{"formula": "BiAsO4", "sg": "I41/amd", "xc": "r²SCAN", "highest Γ-point phonon frequency without LO–TO splitting [1/cm]": 842, "wavenumber of the most intense Raman band in the 700–1400 cm⁻¹ region [1/cm]": 842, "scattering efficiency S of the strongest band at Raman shifts from 700 to 1400 cm⁻¹ [10⁻⁹ per cm and steradian]": 534.9, "total Raman dS/dΩ (non-LO modes, 700–1400 cm⁻¹) [10⁻⁹ per cm and steradian]": 950.9, "integrated intensity of the strongest Raman peak between 700 and 1400 cm⁻¹ relative to the whole spectrum [%]": 39}
{"formula": "hexagonal Li3Pd2Pt", "sg": "P-6m2", "case": "wavelength: 633, thickness: 10", "xc": "r2SCAN, from the optical spectrum", "free-carrier plasma energy [eV]": 6.49}